Simulation summary

Q: What does PBE+D3 give for the neutral Mg self-interstitial (Mg_i) in trigonal Mg2Zn4Se3Te3 in P3m1 (36-atom supercell, referenced to the pure elements) (remark: doubtful: it includes the strain energy of another functional's geometry)?
A: The formation energy E_f is 1.14 eV.

Task: estimate the DFT (PBE) result for a neutral missing Si atom (V_Si) (next to 2 Si, 3 Ti and 4 Zr) in orthorhombic ordered Zr0.5Ti0.5Si in Pmc21 (cell size N_atoms = 32).
Answer: DOS within ~0.4 eV of EF 0.527 states/eV per atom

Q: What does r2SCAN meta-GGA give for a Fe atom occupying a Co lattice site (Fe_Co) (next to 6 Co and 6 Ni) in trigonal Co3Ni4Cu3 in P3m1 (with 16.7% iron)?
A: The DOS within ~0.4 eV of EF is 0.730 states/eV per atom, the spin polarization around the Fermi energy is -57.07 %, the total magnetic moment per cell is 16.71 μB and the largest single-site spin moment (m_max) is 2.834 μB.

Q: What does rSCAN give for the (111) surface plane of antifluorite K2Te (d_slab = 4.8 Å)?
A: The EA is 1.26 eV.

Q: What does DFT (PBE) give for the (110) surface plane of β-LiPb (d_slab = 17.6 Å) (remark: doubtful)?
A: The DOS within ~0.2 eV of EF is 0.329 states/eV per atom.

Task: estimate the PW91 result for the (110) surface plane of orthorhombic ordered GaP0.5As0.5 in Pmc21 (d_slab = 6.9 Å).
Answer: valence band maximum below the vacuum level 5.21 eV

Task: estimate the DFT-LDA result for orthorhombic ordered W0.5Mo0.5 in Imma.
Answer: calculated energy gap 0.00 eV

Q: What does r2SCAN meta-GGA give for a Bi atom occupying a Sn lattice site (Bi_Sn) in rhombohedral ordered Ge1.5Sn1.5N4 in R-3m (on 1 of 6 sublattice sites)?
A: The unit cell dimension a is 6.175 angstrom, the c-axis lattice parameter is 15.08 angstrom, the average nearest-neighbor distance at the 6-coordinate dopant site is 2.263 angstrom and the relative change in volume per atom is 2.547 %.

Task: estimate the DFT (PBEsol) result for the (001) surface plane of monoclinic MgSiO3 in C2/m (d_slab = 5.5 Å).
Answer: valence band maximum below the vacuum level 6.45 eV

Q: What does DFT (PBE) give for the (100) surface plane of orthorhombic In3Al2As2Sb3 in Imm2 (d_slab = 6.7 Å)?
A: The avg. NN distance rNN is 2.675 angstrom, the geometric slab thickness excluding atomic radii is 5.267 angstrom and the minimum nearest-neighbour distance is 2.473 angstrom.

Q: What does PBE+D3(BJ) give for the (001) surface plane of stranskiite (CuZn2As2O8) (d_slab = 6.3 Å)?
A: The valence band maximum below the vacuum level is 7.78 eV.

Task: estimate the mBJ result for rhombohedral HgZnSeTe in R3m.
Answer: calculated largest gap near EF 0.557 eV and calculated E_LUMO − E_HOMO 0.557 eV